DFT results

1. orthorhombic Ni2Ge (001), film thickness 7.3 Å: SevenNet-0 (machine-learned potential) surface energy σ 1.42 J m⁻²
2. KSn2AsBr2 (11-20) (space group #187), film thickness 6.3 Å: DFT-PBEsol surface energy σ 0.32 J m⁻²
3. ordered PtGe0.5Si0.5 (010) (space group #11), film thickness 7.3 Å: DFT-PBEsol surface energy σ 1.53 J m⁻²
4. CSi2 (space group C2/m), (010) surface, 4.8 Å film: DFT-PBE surface energy σ 1.44 J m⁻²
5. GeSe2O6 (010) (space group #14), film thickness 7.0 Å: DFT-PBE surface energy σ 0.53 J m⁻²
6. monteponite (CdO), (110) surface, film thickness 5.0 Å: WC (remark: doubtful: it includes the strain energy of another functional's geometry) surface energy σ 1.42 J m⁻² [lab value: CdO (Fm-3m): mean surface energy = 0.5 J/m² (rough surface enthalpy from heat of dissolution of powder, heat of solution calorimetry)]
7. alpha-quartz GeO2 (0001) (space group #154), film thickness 5.7 Å: DFT (LDA) (remark: doubtful: it includes the strain energy of another functional's geometry) surface energy σ 1.91 J m⁻²
8. InGaAs2 (space group P3m1), (11-20) surface, 6.2 Å film: PET-OMat-S+D3(BJ) (machine-learned potential) surface energy σ 0.64 J m⁻²
9. ordered Sc0.6Ga0.4N (001) (space group #12), film thickness 14.8 Å: PET-OMat-S (machine-learned potential) surface energy σ 1.70 J m⁻²
10. PtNi3Al4 (100) (space group #65), film thickness 5.8 Å: PET-OMat-S (machine-learned potential) surface energy σ 1.96 J m⁻²
11. MgPbO2 (100) (space group #129), film thickness 9.6 Å: PET-OMAD-S+D3(BJ) (machine-learned potential) surface energy σ 1.14 J m⁻²
12. TaP (11-20) (space group #187), film thickness 10.0 Å: MACE-MPA-0 (machine-learned potential) surface energy σ 2.01 J m⁻²
13. half-Heusler ScPdSb (110), film thickness 8.9 Å: DFT-PBEsol surface energy σ 1.40 J m⁻²
14. zincblende BP (110), film thickness 19.2 Å: DFT-PBE (remark: doubtful: it includes the strain energy of another functional's geometry) surface energy σ 1.98 J m⁻²
15. GaAl4P5 (space group R3m), (11-20) surface, 7.7 Å film: DFT (r2SCAN) (remark: doubtful: it includes the strain energy of another functional's geometry) surface energy σ 1.01 J m⁻²
16. ScVB2 (010) (space group #11), film thickness 4.6 Å: r²SCAN+rVV10 (remark: doubtful: it includes the strain energy of another functional's geometry) surface energy σ 2.83 J m⁻²